Relaxed structures from a DFT study of these cases:
- a 2-atom Zn cluster on monolayer MoS2
- a single Zn adatom on monolayer MoS2
- a 3-atom Zn cluster on monolayer MoS2
- a 4-atom Zn cluster on monolayer MoS2
- a 5-atom Zn cluster on monolayer MoS2
- a 6-atom Zn cluster on monolayer MoS2

They can include metastable forms and reference structures, such as a clean host or a free molecule. Learned potentials proposed many of the starting structures, and made any amorphous part.

A slab (Mo16S32Zn4), relaxed in r2SCAN+rVV10:
52
Lattice="12.6896 0 0 6.3448 10.9895 0 0 0 21.6" pbc="T T F"
S 1.588 0.914 1.997
S 4.759 0.91 1.995
S 7.929 0.91 1.994
S 11.104 0.915 1.994
S 3.169 3.668 1.998
S 6.34 3.666 1.995
S 9.526 3.672 1.986
S 12.693 3.668 1.998
S 4.753 6.414 1.999
S 7.935 6.412 1.995
S 11.103 6.411 2.006
S 14.279 6.414 2.014
S 6.343 9.155 2
S 9.518 9.156 2.001
S 12.691 9.158 2.01
S 15.861 9.155 2.004
Mo 4.75 2.74 3.547
Mo 11.104 2.749 3.547
Mo 7.94 2.75 3.534
Mo 6.342 5.505 3.546
Mo 6.341 0.005 3.562
Mo 1.585 2.746 3.552
Mo 3.179 5.492 3.564
Mo 9.512 5.492 3.558
Mo 12.689 5.494 3.56
Mo 4.756 8.24 3.557
Mo 7.929 8.241 3.554
Mo 11.1 8.241 3.559
Mo 14.277 8.245 3.568
Mo 6.345 10.988 3.551
Mo 9.516 10.988 3.554
Mo 15.863 10.985 3.55
S 1.584 0.914 5.108
S 4.758 0.925 5.118
S 7.934 0.938 5.108
S 11.105 0.916 5.104
S 3.178 3.655 5.113
S 6.351 3.653 5.114
S 9.514 3.657 5.104
S 12.689 3.66 5.109
S 4.768 6.405 5.118
S 7.924 6.405 5.115
S 11.1 6.408 5.117
S 14.278 6.408 5.12
S 6.345 9.161 5.112
S 9.512 9.158 5.113
S 12.687 9.16 5.117
S 15.864 9.165 5.12
Zn 6.459 1.947 7.46
Zn 5.012 4.145 7.633
Zn 7.647 4.286 7.585
Zn 13.455 10.43 7.824

A slab (Mo16S32Zn4), relaxed in r2SCAN+rVV10:
52
Lattice="12.6896 0 0 6.3448 10.9895 0 0 0 21.6" pbc="T T F"
S 1.582 0.912 1.994
S 4.761 0.899 1.984
S 7.932 0.91 1.999
S 11.102 0.918 2.005
S 3.167 3.67 1.984
S 6.352 3.667 1.99
S 9.524 3.667 2
S 12.685 3.668 1.999
S 4.756 6.418 1.99
S 7.939 6.413 1.999
S 11.102 6.409 2.013
S 14.272 6.414 2.008
S 6.344 9.158 2.003
S 9.518 9.152 2.001
S 12.691 9.157 2.011
S 15.863 9.16 2.008
Mo 4.755 2.734 3.524
Mo 7.94 2.743 3.547
Mo 14.271 2.746 3.542
Mo 6.341 5.506 3.545
Mo 9.516 10.988 3.546
Mo 6.343 0.004 3.56
Mo 9.516 -0.001 3.559
Mo 12.689 0.001 3.557
Mo 11.104 2.749 3.559
Mo 3.179 5.499 3.551
Mo 9.511 5.49 3.566
Mo 12.691 5.491 3.563
Mo 4.758 8.24 3.558
Mo 7.931 8.242 3.556
Mo 11.101 8.243 3.564
Mo 14.278 8.244 3.565
S 1.59 0.924 5.109
S 4.755 0.925 5.104
S 7.927 0.927 5.118
S 11.106 0.915 5.115
S 3.192 3.659 5.092
S 6.333 3.661 5.104
S 9.51 3.659 5.12
S 12.699 3.658 5.116
S 4.764 6.401 5.118
S 7.92 6.406 5.117
S 11.102 6.409 5.119
S 14.282 6.408 5.117
S 6.345 9.16 5.112
S 9.514 9.162 5.112
S 12.689 9.161 5.12
S 15.865 9.159 5.118
Zn 6.376 2.141 7.512
Zn 4.732 4.16 7.551
Zn 7.311 4.597 7.627
Zn 2.351 3.14 7.96

A slab (Mo16S32Zn4), relaxed in r2SCAN+rVV10:
52
Lattice="12.6896 0 0 6.3448 10.9895 0 0 0 21.6" pbc="T T F"
S 1.587 0.912 1.997
S 4.758 0.905 1.995
S 7.931 0.907 1.997
S 11.102 0.915 1.999
S 3.166 3.668 1.987
S 6.345 3.662 1.99
S 9.522 3.668 1.987
S 12.688 3.667 1.994
S 4.755 6.415 2
S 7.935 6.416 1.999
S 11.107 6.418 2.003
S 14.277 6.417 2.004
S 6.345 9.155 2
S 9.516 9.157 2.008
S 12.692 9.162 2.014
S 15.868 9.159 2.011
Mo 4.748 2.738 3.537
Mo 7.939 2.739 3.539
Mo 11.102 2.749 3.548
Mo 14.272 2.747 3.547
Mo 6.343 5.498 3.545
Mo 6.344 10.987 3.549
Mo 3.17 0.001 3.559
Mo 6.344 0.011 3.563
Mo 9.517 0.002 3.561
Mo 9.52 5.494 3.551
Mo 12.69 5.495 3.557
Mo 15.859 5.494 3.553
Mo 4.767 8.241 3.562
Mo 7.922 8.245 3.56
Mo 11.102 8.242 3.564
Mo 14.279 8.24 3.565
S 1.583 0.92 5.11
S 4.753 0.933 5.118
S 7.936 0.935 5.12
S 11.108 0.922 5.11
S 3.173 3.655 5.101
S 6.343 3.662 5.108
S 9.514 3.659 5.104
S 12.69 3.661 5.105
S 4.764 6.393 5.122
S 7.931 6.396 5.114
S 11.105 6.408 5.113
S 14.276 6.407 5.116
S 6.347 9.156 5.122
S 9.513 9.159 5.118
S 12.691 9.162 5.118
S 15.868 9.158 5.118
Zn 7.553 2.694 7.627
Zn 4.958 2.754 7.599
Zn 6.283 4.992 7.557
Zn 6.414 7.582 7.608

A slab (Mo16S32Zn4), relaxed in r2SCAN+rVV10:
52
Lattice="12.6896 0 0 6.3448 10.9895 0 0 0 21.6" pbc="T T F"
S 1.584 0.917 1.996
S 4.76 0.917 1.995
S 7.934 0.915 1.998
S 11.102 0.914 1.999
S 3.173 3.665 1.999
S 6.345 3.666 1.999
S 9.518 3.664 1.988
S 12.691 3.665 1.999
S 4.761 6.41 2.009
S 7.929 6.41 2
S 11.106 6.41 1.998
S 14.275 6.41 2.009
S 6.345 9.158 2.001
S 9.517 9.156 1.996
S 12.692 9.157 1.999
S 15.862 9.16 2.009
Mo 3.172 0 3.547
Mo 7.928 2.746 3.549
Mo 11.106 2.745 3.549
Mo 9.517 5.498 3.55
Mo 6.342 -0.001 3.55
Mo 9.517 0.004 3.563
Mo 1.587 2.745 3.551
Mo 4.757 2.745 3.551
Mo 3.172 5.492 3.56
Mo 6.348 5.492 3.563
Mo 12.685 5.492 3.562
Mo 4.761 8.243 3.561
Mo 7.931 8.244 3.552
Mo 11.102 8.244 3.55
Mo 14.273 8.243 3.561
Mo 6.346 10.988 3.552
S 1.591 0.913 5.106
S 4.755 0.913 5.106
S 7.929 0.919 5.117
S 11.105 0.919 5.12
S 3.173 3.659 5.111
S 6.347 3.66 5.117
S 9.518 3.663 5.081
S 12.689 3.66 5.117
S 4.759 6.411 5.117
S 7.934 6.411 5.119
S 11.101 6.412 5.117
S 14.275 6.41 5.116
S 6.348 9.16 5.114
S 9.518 9.163 5.107
S 12.685 9.161 5.111
S 15.863 9.159 5.117
Zn 9.53 2.16 7.719
Zn 8.21 4.386 7.725
Zn 10.808 4.424 7.745
Zn 9.511 3.647 9.925

A slab (Mo16S32Zn4), relaxed in r2SCAN+rVV10:
52
Lattice="12.6896 0 0 6.3448 10.9895 0 0 0 21.6" pbc="T T F"
S 1.587 0.915 2.001
S 4.758 0.915 1.998
S 7.933 0.917 2.001
S 11.103 0.919 2.008
S 3.172 3.665 1.998
S 6.347 3.663 1.998
S 9.518 3.659 1.998
S 12.688 3.661 1.998
S 4.758 6.411 2
S 7.929 6.415 1.998
S 11.105 6.411 1.986
S 14.278 6.413 1.999
S 6.349 9.156 2.008
S 9.514 9.159 1.999
S 12.693 9.157 1.998
S 15.86 9.157 2.008
Mo 9.514 5.493 3.544
Mo 12.692 5.493 3.546
Mo 11.103 8.245 3.546
Mo 0.001 0.001 3.559
Mo 3.173 0.002 3.554
Mo 6.343 0.002 3.552
Mo 9.515 0.001 3.561
Mo 1.588 2.747 3.553
Mo 4.758 2.747 3.55
Mo 7.928 2.747 3.555
Mo 11.103 2.752 3.561
Mo 3.173 5.492 3.554
Mo 6.343 5.492 3.552
Mo 4.758 8.24 3.559
Mo 7.935 8.24 3.563
Mo 14.271 8.24 3.562
S 1.588 0.918 5.114
S 4.759 0.92 5.109
S 7.927 0.916 5.112
S 11.104 0.916 5.115
S 3.176 3.66 5.109
S 6.34 3.663 5.109
S 9.513 3.67 5.116
S 12.696 3.668 5.117
S 4.76 6.407 5.112
S 7.934 6.402 5.116
S 11.102 6.41 5.082
S 14.274 6.403 5.117
S 6.345 9.159 5.115
S 9.525 9.161 5.118
S 12.682 9.162 5.116
S 15.862 9.157 5.115
Zn 12.392 5.647 7.772
Zn 9.781 5.675 7.78
Zn 11.12 7.916 7.765
Zn 11.095 6.419 9.962

A slab (Mo16S32Zn4), relaxed in r2SCAN+rVV10:
52
Lattice="12.6896 0 0 6.3448 10.9895 0 0 0 21.6" pbc="T T F"
S 1.585 0.918 1.997
S 4.762 0.92 1.996
S 7.929 0.92 1.996
S 11.106 0.917 1.997
S 3.172 3.663 2.004
S 6.345 3.663 2.006
S 9.518 3.663 2.004
S 12.69 3.661 1.997
S 4.759 6.411 2.006
S 7.931 6.411 2.006
S 11.098 6.412 1.996
S 14.281 6.412 1.996
S 6.346 9.158 2.005
S 9.515 9.153 1.997
S 12.69 9.158 1.997
S 15.864 9.154 1.996
Mo 12.688 5.499 3.543
Mo 9.521 10.986 3.544
Mo 15.858 10.987 3.544
Mo 12.69 0.003 3.555
Mo 4.757 2.745 3.559
Mo 7.931 2.745 3.56
Mo 11.106 2.746 3.555
Mo 14.272 2.746 3.556
Mo 6.344 5.495 3.562
Mo 9.519 5.495 3.559
Mo 15.859 5.495 3.558
Mo 7.932 8.243 3.56
Mo 11.103 8.242 3.553
Mo 14.274 8.242 3.553
Mo 17.446 8.244 3.559
Mo 12.689 10.988 3.552
S 1.596 0.91 5.109
S 4.759 0.91 5.109
S 7.932 0.91 5.11
S 11.095 0.911 5.108
S 3.168 3.661 5.118
S 6.345 3.662 5.114
S 9.523 3.661 5.118
S 12.69 3.675 5.109
S 4.757 6.412 5.114
S 7.932 6.411 5.116
S 11.107 6.414 5.111
S 14.271 6.413 5.109
S 6.345 9.164 5.118
S 9.522 9.16 5.111
S 12.69 9.158 5.106
S 15.858 9.161 5.109
Zn 12.709 0.333 7.788
Zn 11.396 2.58 7.784
Zn 14.008 2.6 7.793
Zn 12.706 1.842 9.966

A slab (Mo16S32Zn4), relaxed in r2SCAN+rVV10:
52
Lattice="12.6896 0 0 6.3448 10.9895 0 0 0 21.6" pbc="T T F"
S 1.588 0.915 1.997
S 4.76 0.911 1.994
S 7.928 0.909 1.992
S 11.104 0.913 1.994
S 3.168 3.67 1.995
S 6.339 3.666 1.991
S 9.526 3.672 1.984
S 12.692 3.667 1.997
S 4.751 6.412 1.997
S 7.934 6.412 1.993
S 11.103 6.411 2.006
S 14.278 6.413 2.011
S 6.342 9.153 1.999
S 9.519 9.156 2.003
S 12.69 9.156 2.007
S 15.858 9.153 2.002
Mo 4.751 2.743 3.545
Mo 11.106 2.749 3.547
Mo 7.942 2.752 3.531
Mo 6.345 5.505 3.546
Mo 3.173 0.001 3.554
Mo 6.343 0.005 3.561
Mo 1.586 2.747 3.552
Mo 3.178 5.494 3.564
Mo 9.512 5.492 3.558
Mo 12.69 5.494 3.562
Mo 4.757 8.241 3.559
Mo 7.931 8.24 3.555
Mo 11.101 8.24 3.561
Mo 14.278 8.245 3.569
Mo 6.346 10.988 3.552
Mo 15.865 10.987 3.55
S 1.583 0.914 5.11
S 4.759 0.928 5.119
S 7.936 0.938 5.107
S 11.105 0.917 5.106
S 3.179 3.656 5.113
S 6.351 3.654 5.115
S 9.511 3.656 5.106
S 12.689 3.658 5.112
S 4.767 6.404 5.12
S 7.923 6.402 5.117
S 11.099 6.406 5.119
S 14.277 6.408 5.124
S 6.345 9.159 5.112
S 9.512 9.159 5.114
S 12.686 9.162 5.117
S 15.864 9.165 5.121
Zn 6.426 1.963 7.501
Zn 5.011 4.16 7.6
Zn 7.626 4.281 7.581
Zn 13.371 10.447 7.805

A slab (Mo16S32Zn4), relaxed in r2SCAN+rVV10:
52
Lattice="12.6896 0 0 6.3448 10.9895 0 0 0 21.6" pbc="T T F"
S 1.585 0.917 2.005
S 4.752 0.918 1.999
S 7.929 0.917 1.993
S 11.106 0.908 1.995
S 3.169 3.666 2
S 6.34 3.668 1.999
S 9.513 3.66 1.984
S 12.696 3.658 1.997
S 4.756 6.41 2.006
S 7.925 6.414 1.999
S 11.105 6.41 2
S 14.282 6.408 1.997
S 6.35 9.153 2.011
S 9.51 9.161 2
S 12.69 9.164 1.984
S 15.87 9.16 1.995
Mo 6.344 0.003 3.549
Mo 7.929 2.748 3.548
Mo 11.099 2.741 3.54
Mo 9.509 5.489 3.545
Mo 11.105 8.253 3.546
Mo 14.278 8.25 3.54
Mo 0.001 0.001 3.561
Mo 3.169 0.003 3.558
Mo 9.515 0.002 3.552
Mo 1.591 2.75 3.563
Mo 4.754 2.751 3.554
Mo 3.171 5.489 3.564
Mo 6.341 5.496 3.558
Mo 12.698 5.489 3.554
Mo 4.757 8.241 3.561
Mo 7.94 8.236 3.568
S 1.586 0.916 5.121
S 4.76 0.919 5.112
S 7.929 0.917 5.107
S 11.099 0.917 5.11
S 3.166 3.667 5.13
S 6.344 3.66 5.112
S 9.521 3.663 5.102
S 12.688 3.66 5.117
S 4.758 6.41 5.121
S 7.941 6.403 5.125
S 11.106 6.41 5.103
S 14.276 6.414 5.117
S 6.348 9.155 5.12
S 9.528 9.154 5.124
S 12.691 9.156 5.103
S 15.858 9.163 5.11
Zn 13.601 5.007 7.446
Zn 9.501 7.294 7.514
Zn 10.839 5.007 7.619
Zn 12.154 7.361 7.619

A slab (Mo16S32Zn4), relaxed in r2SCAN+rVV10:
52
Lattice="12.6896 0 0 6.3448 10.9895 0 0 0 21.6" pbc="T T F"
S 1.587 0.915 1.997
S 4.758 0.915 1.998
S 7.931 0.911 1.997
S 11.103 0.911 1.997
S 3.172 3.665 2
S 6.341 3.665 1.997
S 9.517 3.663 1.983
S 12.693 3.665 1.997
S 4.758 6.41 2.007
S 7.927 6.413 1.997
S 11.107 6.413 1.997
S 14.276 6.411 2.007
S 6.343 9.157 2
S 9.517 9.159 1.997
S 12.691 9.157 2
S 15.861 9.158 2.007
Mo 7.929 2.746 3.545
Mo 11.106 2.746 3.545
Mo 9.518 5.498 3.545
Mo 0.003 0 3.553
Mo 3.173 0 3.555
Mo 6.343 0 3.554
Mo 9.517 0.004 3.56
Mo 1.588 2.746 3.553
Mo 4.758 2.746 3.554
Mo 3.173 5.493 3.562
Mo 6.348 5.493 3.56
Mo 12.687 5.493 3.56
Mo 4.76 8.243 3.562
Mo 7.933 8.244 3.553
Mo 11.103 8.244 3.553
Mo 14.274 8.243 3.563
S 1.588 0.915 5.112
S 4.757 0.915 5.112
S 7.93 0.921 5.117
S 11.104 0.921 5.115
S 3.172 3.659 5.115
S 6.348 3.66 5.117
S 9.517 3.663 5.08
S 12.685 3.66 5.116
S 4.761 6.409 5.118
S 7.936 6.409 5.115
S 11.099 6.408 5.116
S 14.274 6.409 5.118
S 6.349 9.16 5.113
S 9.517 9.16 5.112
S 12.686 9.16 5.115
S 15.862 9.16 5.118
Zn 9.528 2.149 7.798
Zn 8.198 4.387 7.805
Zn 10.805 4.422 7.821
Zn 9.501 3.64 9.996

A slab (Mo16S32Zn4), relaxed in r2SCAN+rVV10:
52
Lattice="12.6896 0 0 6.3448 10.9895 0 0 0 21.6" pbc="T T F"
S 1.585 0.915 2
S 4.757 0.911 1.997
S 7.932 0.911 1.997
S 11.105 0.915 1.999
S 3.168 3.664 1.996
S 6.345 3.663 1.982
S 9.522 3.665 1.996
S 12.69 3.664 2.001
S 4.754 6.414 1.997
S 7.935 6.414 1.996
S 11.104 6.411 2.006
S 14.276 6.41 2.006
S 6.345 9.159 1.999
S 9.518 9.158 2.001
S 12.69 9.158 2.006
S 15.861 9.158 2.002
Mo 4.756 2.745 3.543
Mo 7.934 2.746 3.543
Mo 6.345 5.498 3.542
Mo 0 0 3.556
Mo 3.17 0 3.555
Mo 6.345 0.004 3.558
Mo 9.52 0 3.555
Mo 1.585 2.745 3.556
Mo 11.105 2.745 3.555
Mo 3.176 5.492 3.558
Mo 9.514 5.493 3.558
Mo 12.689 5.493 3.562
Mo 4.76 8.244 3.555
Mo 7.93 8.244 3.556
Mo 11.102 8.243 3.561
Mo 14.277 8.243 3.561
S 1.584 0.915 5.114
S 4.757 0.922 5.116
S 7.934 0.922 5.115
S 11.105 0.915 5.114
S 3.176 3.657 5.115
S 6.345 3.664 5.08
S 9.513 3.659 5.116
S 12.69 3.66 5.115
S 4.766 6.409 5.115
S 7.924 6.41 5.115
S 11.101 6.409 5.116
S 14.278 6.409 5.116
S 6.345 9.16 5.114
S 9.515 9.159 5.115
S 12.69 9.161 5.116
S 15.864 9.159 5.114
Zn 5.179 2.714 7.83
Zn 7.756 3.13 7.816
Zn 6.112 5.151 7.817
Zn 6.357 3.668 10.004

A slab (Mo16S32Zn4), relaxed in PBEsol:
52
Lattice="12.5632 0 0 6.2816 10.8801 0 0 0 21.3849" pbc="T T F"
S 6.276 3.633 1.948
S 9.434 3.637 1.942
S 1.575 0.906 1.959
S 4.713 0.896 1.957
S 7.849 0.897 1.955
S 10.991 0.905 1.956
S 3.133 3.636 1.955
S 12.567 3.632 1.96
S 4.703 6.349 1.958
S 7.855 6.349 1.954
S 10.993 6.347 1.968
S 14.136 6.351 1.976
S 6.279 9.06 1.961
S 9.423 9.066 1.965
S 12.566 9.066 1.973
S 15.699 9.063 1.968
Mo 3.141 0 3.522
Mo 6.28 0.004 3.53
Mo 1.57 2.72 3.517
Mo 4.703 2.715 3.502
Mo 7.863 2.726 3.489
Mo 10.994 2.722 3.511
Mo 3.148 5.437 3.53
Mo 9.416 5.436 3.521
Mo 12.563 5.438 3.527
Mo 6.28 5.451 3.509
Mo 7.851 8.157 3.519
Mo 10.99 8.158 3.524
Mo 14.135 8.163 3.537
Mo 17.272 8.158 3.523
Mo 6.282 10.878 3.513
Mo 15.705 10.878 3.518
S 1.565 0.904 5.077
S 4.713 0.926 5.088
S 7.858 0.935 5.077
S 10.998 0.908 5.072
S 3.154 3.617 5.083
S 6.287 3.613 5.074
S 9.412 3.619 5.074
S 12.561 3.621 5.078
S 4.722 6.336 5.09
S 7.843 6.334 5.085
S 10.987 6.342 5.085
S 14.135 6.342 5.091
S 6.282 9.07 5.079
S 9.416 9.067 5.082
S 12.559 9.07 5.088
S 15.707 9.075 5.091
Zn 6.316 2.024 7.411
Zn 4.954 4.249 7.423
Zn 7.557 4.319 7.426
Zn 13.201 10.403 7.608

A slab (Mo16S32Zn4), relaxed in rev-vdW-DF2:
52
Lattice="12.6803 0 0 6.3402 10.9815 0 0 0 21.5842" pbc="T T F"
S 1.586 0.915 1.981
S 4.757 0.912 1.982
S 7.923 0.911 1.981
S 11.095 0.914 1.98
S 3.169 3.665 1.983
S 6.337 3.663 1.984
S 9.514 3.666 1.976
S 12.682 3.665 1.983
S 4.751 6.406 1.984
S 7.927 6.406 1.981
S 11.096 6.405 1.99
S 14.267 6.407 1.995
S 6.339 9.148 1.983
S 15.847 9.148 1.986
S 9.512 9.15 1.985
S 12.682 9.151 1.991
Mo 0 -0.001 3.549
Mo 1.584 2.745 3.549
Mo 4.75 2.741 3.549
Mo 7.932 2.747 3.541
Mo 11.097 2.746 3.545
Mo 6.339 5.499 3.549
Mo 15.852 10.979 3.548
Mo 3.17 0 3.55
Mo 6.339 0.003 3.558
Mo 3.175 5.489 3.561
Mo 9.507 5.488 3.556
Mo 12.68 5.489 3.558
Mo 7.925 8.236 3.55
Mo 11.093 8.235 3.555
Mo 14.267 8.238 3.563
Mo 17.434 8.236 3.552
S 1.583 0.914 5.118
S 4.753 0.921 5.125
S 7.929 0.928 5.118
S 11.097 0.915 5.116
S 3.172 3.653 5.122
S 6.344 3.655 5.124
S 9.509 3.654 5.116
S 12.679 3.656 5.12
S 4.761 6.405 5.126
S 7.92 6.405 5.123
S 11.092 6.404 5.127
S 14.267 6.404 5.131
S 6.34 9.153 5.119
S 9.507 9.153 5.121
S 12.676 9.153 5.123
S 15.854 9.156 5.126
Zn 6.391 1.978 7.641
Zn 4.959 4.301 7.783
Zn 7.696 4.365 7.776
Zn 13.505 10.357 8.118

A slab (Mo16S32Zn4), relaxed in PBEsol:
52
Lattice="12.5632 0 0 6.2816 10.8801 0 0 0 21.3849" pbc="T T F"
S 1.57 0.907 1.959
S 4.711 0.907 1.958
S 7.855 0.904 1.96
S 10.991 0.904 1.96
S 3.141 3.629 1.961
S 6.28 3.63 1.96
S 9.423 3.627 1.954
S 12.565 3.63 1.96
S 4.713 6.346 1.97
S 7.849 6.346 1.961
S 10.996 6.346 1.96
S 14.133 6.347 1.969
S 6.28 9.066 1.961
S 9.422 9.066 1.959
S 12.566 9.066 1.961
S 15.704 9.068 1.97
Mo 0.001 0 3.517
Mo 3.14 0 3.516
Mo 6.28 0 3.516
Mo 9.422 0.004 3.527
Mo 1.571 2.719 3.516
Mo 4.71 2.719 3.516
Mo 7.849 2.718 3.514
Mo 10.995 2.718 3.514
Mo 3.14 5.438 3.525
Mo 6.285 5.438 3.526
Mo 9.422 5.444 3.514
Mo 12.559 5.438 3.526
Mo 4.713 8.161 3.525
Mo 7.852 8.161 3.517
Mo 10.992 8.161 3.516
Mo 14.131 8.161 3.525
S 1.573 0.905 5.074
S 4.709 0.905 5.074
S 7.852 0.911 5.086
S 10.994 0.911 5.087
S 3.141 3.621 5.077
S 6.285 3.625 5.086
S 9.423 3.627 5.051
S 12.56 3.625 5.085
S 4.712 6.347 5.081
S 7.856 6.345 5.087
S 10.989 6.346 5.085
S 14.133 6.346 5.081
S 6.286 9.069 5.079
S 9.423 9.07 5.074
S 12.558 9.07 5.078
S 15.704 9.067 5.082
Zn 9.43 2.103 7.604
Zn 8.096 4.355 7.611
Zn 10.712 4.384 7.622
Zn 9.402 3.601 9.795

A slab (Mo16S32Zn4), relaxed in rev-vdW-DF2:
52
Lattice="12.6803 0 0 6.3402 10.9815 0 0 0 21.5842" pbc="T T F"
S 1.59 0.912 1.98
S 4.75 0.911 1.98
S 7.93 0.916 1.985
S 11.09 0.915 1.984
S 3.17 3.666 1.981
S 6.344 3.665 1.984
S 9.509 3.659 1.984
S 12.678 3.666 1.985
S 4.758 6.405 1.992
S 7.921 6.401 1.984
S 11.1 6.402 1.984
S 14.262 6.403 1.991
S 6.335 9.149 1.982
S 12.682 9.149 1.981
S 9.511 9.157 1.981
S 15.852 9.154 1.991
Mo 0.002 0 3.545
Mo 6.339 -0.001 3.546
Mo 1.586 2.745 3.545
Mo 4.754 2.744 3.544
Mo 7.926 8.238 3.545
Mo 11.095 8.237 3.547
Mo 3.17 0 3.556
Mo 9.51 0.002 3.561
Mo 7.923 2.744 3.554
Mo 11.098 2.744 3.553
Mo 3.17 5.49 3.557
Mo 6.342 5.49 3.562
Mo 9.511 5.494 3.55
Mo 12.679 5.49 3.562
Mo 4.756 8.237 3.559
Mo 14.264 8.237 3.555
S 1.581 0.917 5.118
S 4.758 0.918 5.118
S 7.918 0.913 5.124
S 11.103 0.914 5.123
S 3.171 3.654 5.119
S 6.334 3.654 5.123
S 9.511 3.662 5.109
S 12.685 3.654 5.124
S 4.754 6.406 5.128
S 7.93 6.413 5.123
S 11.091 6.412 5.123
S 14.267 6.408 5.127
S 9.509 9.147 5.119
S 6.346 9.155 5.119
S 12.677 9.154 5.119
S 15.848 9.15 5.127
Zn 9.517 2.079 8.02
Zn 8.134 4.423 8.027
Zn 10.856 4.448 8.038
Zn 9.491 3.636 10.327

A slab (Mo16S32Zn5), relaxed in r2SCAN+rVV10:
53
Lattice="12.6896 0 0 6.3448 10.9895 0 0 0 21.6" pbc="T T F"
S 1.571 0.926 1.984
S 4.765 0.925 1.986
S 7.941 0.926 1.997
S 11.099 0.922 2.003
S 3.173 3.667 1.993
S 6.352 3.667 2.006
S 9.515 3.667 2.02
S 12.687 3.669 2.01
S 4.762 6.407 2.008
S 7.933 6.402 2.007
S 11.101 6.4 2.002
S 14.278 6.406 2.006
S 9.514 9.149 1.986
S 6.339 9.155 1.989
S 12.697 9.152 1.984
S 15.865 9.158 1.999
Mo 3.16 0.006 3.52
Mo 6.355 0.001 3.537
Mo 7.92 8.242 3.55
Mo 11.105 8.233 3.542
Mo 6.343 10.982 3.546
Mo 9.516 -0.001 3.557
Mo 1.591 2.749 3.552
Mo 7.924 2.743 3.568
Mo 11.106 2.746 3.566
Mo 4.753 2.756 3.551
Mo 3.172 5.488 3.559
Mo 6.346 5.493 3.564
Mo 9.518 5.502 3.571
Mo 12.687 5.496 3.564
Mo 4.76 8.243 3.556
Mo 14.28 8.24 3.55
S 1.601 0.907 5.11
S 4.75 0.903 5.098
S 7.92 0.907 5.118
S 11.107 0.909 5.112
S 3.176 3.648 5.121
S 6.335 3.656 5.125
S 9.517 3.663 5.123
S 12.696 3.661 5.117
S 4.757 6.412 5.116
S 7.93 6.423 5.124
S 11.102 6.428 5.127
S 14.28 6.411 5.115
S 6.356 9.165 5.116
S 9.52 9.173 5.093
S 12.686 9.165 5.095
S 15.864 9.156 5.112
Zn 3.231 1.33 7.493
Zn 8.192 9.995 7.527
Zn 11.368 10.05 7.461
Zn 5.767 1.528 7.69
Zn 9.777 7.994 7.669

A slab (Mo16S32Zn5), relaxed in r2SCAN+rVV10:
53
Lattice="12.6896 0 0 6.3448 10.9895 0 0 0 21.6" pbc="T T F"
S 1.59 0.92 2.006
S 4.757 0.908 2.006
S 7.934 0.908 2.006
S 11.102 0.922 2.007
S 6.343 3.638 1.976
S 3.164 3.66 1.993
S 9.525 3.659 1.994
S 12.69 3.665 2.011
S 4.749 6.417 1.985
S 7.945 6.412 1.983
S 11.11 6.417 2.005
S 14.27 6.416 2.005
S 6.346 9.167 1.988
S 9.53 9.161 2
S 12.688 9.154 2.017
S 15.852 9.162 1.999
Mo 7.934 2.748 3.545
Mo 4.75 2.752 3.547
Mo 3.168 5.487 3.549
Mo 6.343 5.477 3.505
Mo 9.522 5.488 3.549
Mo 7.938 8.246 3.54
Mo 17.441 8.25 3.542
Mo 6.344 -0.001 3.565
Mo 12.688 0.006 3.554
Mo 1.588 2.749 3.564
Mo 11.101 2.75 3.566
Mo 12.69 5.496 3.564
Mo 11.096 8.239 3.569
Mo 14.282 8.24 3.566
Mo 9.513 10.986 3.563
Mo 15.864 10.985 3.562
S 1.585 0.918 5.119
S 4.757 0.922 5.113
S 7.933 0.92 5.113
S 11.104 0.916 5.118
S 3.179 3.675 5.121
S 6.337 3.681 5.095
S 9.507 3.676 5.123
S 12.692 3.666 5.123
S 4.782 6.41 5.102
S 7.914 6.408 5.09
S 11.097 6.402 5.124
S 14.288 6.405 5.12
S 9.501 9.149 5.124
S 6.344 9.156 5.098
S 12.69 9.156 5.12
S 15.876 9.152 5.125
Zn 6.061 4.659 7.496
Zn 8.609 5.012 7.59
Zn 8.216 7.482 7.631
Zn 5.64 7.676 7.562
Zn 3.878 5.906 7.683

A slab (Mo16S32Zn5), relaxed in r2SCAN+rVV10:
53
Lattice="12.6896 0 0 6.3448 10.9895 0 0 0 21.6" pbc="T T F"
S 1.587 0.917 2.004
S 4.764 0.916 2.006
S 7.923 0.916 1.991
S 11.11 0.918 1.994
S 3.17 3.666 2.009
S 6.34 3.666 1.998
S 9.52 3.667 1.997
S 12.69 3.665 2.004
S 4.756 6.408 2.001
S 7.934 6.408 2
S 11.106 6.408 2.004
S 14.274 6.409 2.006
S 6.347 9.159 1.993
S 9.519 9.158 1.999
S 12.691 9.161 2.002
S 15.859 9.153 1.985
Mo 9.511 0.002 3.536
Mo 7.928 2.746 3.542
Mo 4.761 8.243 3.546
Mo 6.347 0 3.563
Mo 4.758 2.748 3.559
Mo 14.273 2.745 3.561
Mo 11.101 2.751 3.551
Mo 6.346 5.495 3.554
Mo 9.519 5.496 3.557
Mo 12.686 5.494 3.562
Mo 15.861 5.498 3.565
Mo 7.932 8.241 3.55
Mo 11.103 8.242 3.553
Mo 14.274 8.242 3.554
Mo 6.349 10.984 3.555
Mo 9.519 10.988 3.557
S 1.59 0.911 5.115
S 4.757 0.917 5.116
S 7.938 0.919 5.114
S 11.099 0.905 5.104
S 3.172 3.662 5.117
S 6.348 3.664 5.11
S 9.514 3.66 5.112
S 12.683 3.659 5.122
S 4.763 6.418 5.117
S 7.931 6.412 5.111
S 11.102 6.416 5.117
S 14.275 6.414 5.12
S 6.346 9.153 5.112
S 9.517 9.156 5.111
S 12.691 9.157 5.119
S 15.865 9.166 5.083
Zn 10.846 2.673 7.601
Zn 16.91 8.627 7.918
Zn 14.502 9.498 7.883
Zn 10.138 0.217 7.963
Zn 15.922 9.792 10.082
